ABW-type RbAlSiO4; r2SCAN; K0 49 GPa
Mn3Cr2Si3O12 garnet; r²SCAN+U; K0 169 GPa
C6H8N4O2 (space group P2_1/c, #14); r²SCAN+rVV10; K0 29 GPa
intermetallic CaSn2 (space group R-3m, #166); r2SCAN; K0 41 GPa